Within PBE0-D3(BJ)/SMD//B3LYP-D4, the aqueous oxidation of the Si-Si bond of SiH2(OH)-Si(SiH3)(GeH3)2 (a cluster model of SiGe) by peracetic acid (3 further explicit waters, etchant at 1 mol/L, multistep oxidation) (remark: this method missed its lab check; the change with temperature is unreliable) is found to have a decadic logarithm of the Eyring–Polanyi rate per bond in s⁻¹ at 80 °C with etchant at 1 mol dm⁻³ of -0.6.

Within PBE0-D3(BJ), the gas-phase reaction SbH2(NMe2) → SbH + HNMe2 (remark: not checked against measurements) is found to have a molar enthalpy of reaction, Δ_rH_m, at 298 K of 73.0 kJ/mol and a ΔrS(298 K, 1 bar) of 138 J/(mol K).

Within DFT-r2SCAN, InP (F-43m) at 6.25% S occupancy of the P site (1.2×10²¹ S atoms per cm³) (neutral impurity under periodic boundary conditions, site-symmetry group -43m, cell constrained to the undoped r2SCAN+rVV10 lattice) (remark: not checked against measurements) is found to have a ⟨dNN⟩ around S of 2.626 angstrom, an off-centre displacement of sulfur of 0.00 angstrom and an average first-nearest-neighbor (1NN) distance at the host site prior to substitution of 2.549 angstrom.

Within transition-state theory on rev-vdW-DF2//r2SCAN+rVV10, the reaction SiHCl3(g) → SiHCl2* + Cl* (dissociative adsorption; SiHCl2 goes to the Si atom and Cl to the Ga atom) at the two atoms of one dimer (bare Si and bare Ga) on otherwise H-terminated Si(001)-(2×1) (periodic surface cell, 2.36 nm²) (remark: r2SCAN+rVV10 missed its lab check on barriers) is found to have a log10 of the rate in s⁻¹ per unoccupied site for gas-phase reactant at 1 Torr crossing the barrier at 400 °C of 0.7, a log10 of the rate in s⁻¹ per unoccupied site for gas-phase reactant at 1 Torr crossing the barrier at 600 °C of 0.9, a log10 of the rate in s⁻¹ per unoccupied site for gas-phase reactant at 1 Torr crossing the barrier at 800 °C of 1.1, a log10 of the rate in s⁻¹ per unoccupied site for gas-phase reactant at 1 Torr crossing the barrier at 1000 °C of 1.2, a log10 of the rate constant in s⁻¹ from the adsorbed state at 400 °C of 9.1 and a log10 of the rate constant in s⁻¹ from the adsorbed state at 600 °C of 9.8.

Mo [Im-3m] (relaxed shear on the (112) plane in the [-1-11] direction at a fixed hydrostatic pressure of −2 GPa, stress and strain measured from equilibrium at that pressure) was studied in DFT-PBEsol (remark: not checked against measurements), where its ideal shear strength τ_max (first peak of true stress vs. strain) equals 16.0 GPa and its shear strain (engineering) at peak stress equals 17.5 %.

the Cl2 adsorption complex on fully NH-terminated TiN(111), the NH sitting in the following N layer positions (coverage 1.08 per nm², reacted: split into 2 × Cl (on Ti), 1 Cl-Cl bond opened) was studied in rev-vdW-DF2 (remark: not checked against measurements; an idealized termination), where its reactive adsorption energy relative to the gas-phase molecule (negative = exothermic) equals -2.82 eV.

Within harmonic transition-state theory on optB88-vdW//rev-vdW-DF2, the conversion of Al(CH3CH(CH2)CH3)Cl(ad) to AlCl(ad) + CH3CH(CH2)CH3(ad) on the mixed Al/Co termination of CoAl(110) (remark: the same calculation in rev-vdW-DF2 missed its lab check on barriers) is found to have a log10(k1/s⁻¹), forward step, T = 200 °C of 7.1, a log10(k1/s⁻¹), forward step, T = 300 °C of 8.0, a log10(k1/s⁻¹), forward step, T = 400 °C of 8.6 and a lg(k_rev/s⁻¹) at 300 °C, site-normalised, unit coverages of 7.0.

dimerized Si0.5Ge0.5(100) (2×1) with one H at each end of every dimer, after O adsorption at an areal density of 1.6 atoms per nm² (1.23 nm^2 surface supercell) was studied in RPBE//r2SCAN+rVV10 (remark: a rebuilt layer, which a real surface needn't reach; one random arrangement of the alloy; r2SCAN+rVV10 missed its lab check on level shifts), where its vacuum level shift relative to the unmodified surface, referenced to the electrostatic potential deep in the slab equals 0.05 eV.

a free-standing (100) film of 6 cation layers cut from rutile (P42/mnm) SnO2 (2×1 cell, with 2 HCl taken up on each face per 30 Å² cell) was studied in r2SCAN+rVV10 (remark: not checked against measurements), where its mean bond length in cation plane 1 from each surface, averaged over both sides equals 2.127 angstrom, its mean bond length in cation plane 2 from each surface, averaged over both sides equals 2.063 angstrom and its mean bond length in cation plane 3 from each surface, averaged over both sides equals 2.062 angstrom.

the gas-phase dissociative ionization e⁻ + TiF(OH)2 → TiF(OH) + OH⁺ + 2 e⁻ was studied in PBE0-D3(BJ)//ωB97X-D3(BJ) (remark: not checked against measurements), where its thermodynamic energy threshold E_thr at 0 K equals 17.97 eV.

Within PBEsol on rescaled r2SCAN geometries, a free-standing (110) slab, 0.63 nm thick, of RuAl [Pm-3m] (3-layer slab at 300 K, current in the [1-10] direction) (remark: not checked against measurements) is found to have a ballistic electrical conductance per unit width with a rigid -0.2 eV shift of the Fermi level of 7.64 G₀/nm, a ballistic electrical conductance per unit width with a rigid -0.1 eV shift of the Fermi level of 7.34 G₀/nm, a ballistic electrical conductance per unit width with a rigid +0.1 eV shift of the Fermi level of 7.30 G₀/nm and a ballistic electrical conductance per unit width with a rigid +0.2 eV shift of the Fermi level of 7.09 G₀/nm.

Within transition-state theory with Eckart tunneling on ωB97M-V//ωB97X-D3(BJ), the gas-phase reaction Si(CH3)3(N(CH3)2) + Si(OH)(OSiH3)3 → Si(CH3)3(OSi(OSiH3)3) + HN(CH3)2 (second reactant: a molecular model of a lone silanol; surface modeled: silica) (remark: not checked against measurements) is found to have a log10 k at 100 °C (high-pressure limit, k in cm³ molecule⁻¹ s⁻¹) of -21.3, a log10 k at 200 °C (high-pressure limit, k in cm³ molecule⁻¹ s⁻¹) of -20.7, a log10 k at 300 °C (high-pressure limit, k in cm³ molecule⁻¹ s⁻¹) of -20.2 and a log10 k at 400 °C (high-pressure limit, k in cm³ molecule⁻¹ s⁻¹) of -19.9.

an uncharged 180° domain wall in an SnS-type monolayer of SnS (at +2% strain along the armchair axis with the other axis held, started on a row with an upper metal, two walls per 10 cells) was studied in r2SCAN+rVV10 (remark: not checked against measurements; the wall may be at a saddle, and functionals differ widely), where its domain wall formation energy (< 0 when stripe domains are lower in energy) equals 71.46 meV/Å, its wall width (from the steepest gradient between rows) equals 5.5 Å and its maximum polar displacement within a domain as a fraction of the single-domain value equals 1.

Within DFT-PBEsol, the band of the Al-F stretch of F bonded to Al (3 modes per cell) on AlN(0001), with three F for every four top Al atoms (supercell cross-section 1.0 nm²) (remark: not checked against measurements; the slab has an unscreened polarization field; rough, from few k-points) is found to have a total in-plane IR intensity per cell (both components added) of 16 km/mol.

SiH2Br2(ads) → SiHBr2(ads) + H(ads) on Si-terminated C54-phase TiSi2(111) was studied in r2SCAN+rVV10//rev-vdW-DF2 (remark: not checked against measurements), where its reaction energy with each species adsorbed separately equals -0.52 eV.

Within r2SCAN+rVV10, the reaction phenol → C6H5O* + H* (by C-H scission) on clean Cu(111) (simulation cell cross-section 0.88 nm²) (remark: this method missed its lab check on barriers) is found to have a barrier height measured from the adsorbed state of 1.50 eV and a transition-state energy relative to the separated reactants of 0.54 eV.

Within B2GP-PLYP-D3(BJ)//ωB97X-D3(BJ), the gas-phase dissociative ionization e⁻ + CF3CF=CHF → CF3CFCH⁺ (rearranged) + F + 2 e⁻ (parent molecule: (Z)-1,2,3,3,3-pentafluoropropene) (remark: this method's mean absolute error is over its lab check's limit) is found to have a thermodynamic energy threshold E_thr at 0 K of 12.93 eV.

An O atom (bonded to 2 In and 2 Zn; 3.77 Å from the defect) at interstitial H (charge +1; as a hydroxyl; nearest metals Zn at 2.4 Å, Zn at 2.4 Å, Zn at 2.4 Å, In at 2.5 Å and In at 2.7 Å) in a-In-Zn-O (cation ratio In:Zn = 1:3) was studied in DFT-r2SCAN (remark: not checked against measurements; a learned potential made the glass; without the cell's charged background, about 0.2 eV higher per unit of positive charge; with the core hole its sign may differ), where its initial-state O 1s core-level binding energy shift relative to the O average in the defect-free film equals 0.06 eV and its ΔEB(O 1s, initial state) with respect to the same site in the defect-free cell equals 0.08 eV.

Within r2SCAN+rVV10 with PBEsol's Born charges and ε∞, a superlattice of alternating (111) layers of perovskite SrTiO3 and SrZrO3 (layers 1 and 3 cation planes thick, unstressed P21/c cell, pseudo-cubic axes ordered a ≤ b ≤ c, one domain at 0 K, strain held fixed) (remark: not checked against measurements; omits the quantum motion that keeps real SrTiO3 non-polar) is found to have a minimum eigenvalue of the total (electronic + ionic) dielectric tensor of 44.3, a second-largest eigenvalue of the total (electronic + ionic) dielectric tensor of 52.6 and a static relative permittivity εr (maximum principal value) of 57.5.

Within PBE0-D3(BJ), gaseous Zr(NMe2)4(OMe2) is found to have a dipole moment μ of 3.17 D, a highest occupied molecular orbital eigenvalue, ε_HOMO of -5.19 eV, a calculated E_gap (HOMO-LUMO) of 4.84 eV, a ZPVE of 1066.9 kJ/mol, a standard molar entropy at 298 K of 713 J/(mol K) and a harmonic frequency of the mode with the highest IR intensity of 2950 cm^-1.

the vapor-phase conversion of HfCl4 and SiH2Cl2 into HfHCl3 and SiHCl3 by exchange of ligands was studied in ωB97X-D3(BJ), where its interatomic distance R(Hf-H) of the newly created bond in the first product equals 1.83 angstrom, its BO_Mayer(Hf–H) of the new bond in product 1 equals 0.98, its partial atomic charge (Hirshfeld) on Hf in product 1 equals 0.66 e, its distance between the newly bonded Si and Cl atoms in the second product equals 2.03 angstrom, its Mayer bond index for the Si-Cl bond formed in the second product equals 1.22 and its q_Hirshfeld(Si) in product 2 equals 0.35 e.

A surface Co atom (bonded to 9 Co, and to Cl of the adsorbate; level with the adsorbate-free surface's top heavy atom; one of 6 alike) beside reacted Si(nPr)Cl3 (split into C3H7ClSi (on Co) and 2 × Cl (on Co)) on clean Co(0001) (areal coverage of 1.19 per square nanometer) was studied in r2SCAN ΔSCF on r2SCAN+rVV10 geometries (remark: its lab check passed, but had no case like this; other products may be lower; about the mean of a spin-split line), where its binding energy offset of the cobalt 2p3/2 photoemission peak from the substrate's own peak equals -0.14 eV, its Co 2p3/2 core-level shift excluding final-state screening, relative to the same line of the substrate equals -0.15 eV and its Co 2p3/2 XPS shift due to final-state effects, measured from the substrate's own peak equals 0.01 eV.

Within r2SCAN+rVV10//rev-vdW-DF2, the reaction CHCHCCCH* → CHCHCCC* + H* on Ni/Si-terminated NiSi(111) (remark: the same calculation in rev-vdW-DF2 missed its lab check) is found to have a transition-state energy relative to the adsorbed reactant of 1.97 eV.

Within LAK on r2SCAN geometries, an O atom (bonded to 3 Ga; 2.86 Å from the defect) at interstitial H (charge -1; as H on metal; nearest metals Ga at 1.6 Å, Ga at 2.1 Å, Ga at 3.0 Å, Ga at 3.1 Å and Zn at 3.3 Å) in a-Ga-Zn-O (cation ratio Ga:Zn = 5:1) (remark: such values missed their lab check; a learned potential made the glass; usually not the lowest form at this charge; includes a lasting rearrangement of the glass) is found to have a ¹⁷O C_Q of 5.60 MHz.